When the anatase polymorph of TiO$_{2}$ with 1 Zn and 2 Ta incorporated substitutionally at Ti sites for every 16 formula units (lowest arrangement found, stress-free) is calculated with r2SCAN+rVV10 (remark: this method missed its lab check; the rutile cell can't hold a distortion that may lower it; these methods wrongly put other TiO2 phases below rutile), the energy relative to rutile is 17.5 meV per formula unit.

We ran HSE06 on r2SCAN+rVV10 geometries on the anatase polymorph of TiO$_{2}$ with 1 B and 1 Ta incorporated substitutionally at Ti sites for every 16 formula units (lowest arrangement found, stress-free) (remark: the same calculation in r2SCAN+rVV10 missed its lab check; the rutile cell can't hold a distortion that may lower it; these methods wrongly put other TiO2 phases below rutile) and found that its energy relative to rutile is -66.3 meV per formula unit.

When TiO$_{2}$ (α-PbO$_{2}$ prototype, 16 f.u.) with 1 Mg-for-Ti and 1 W-for-Ti substitutions (lowest arrangement found, stress-free) is calculated with GGA-PBEsol (remark: the same calculation in r2SCAN+rVV10 missed its lab check; these methods wrongly put other TiO2 phases below rutile; the α-PbO2-type cell's phonons weren't tested), the energy relative to rutile is -4.8 meV per formula unit.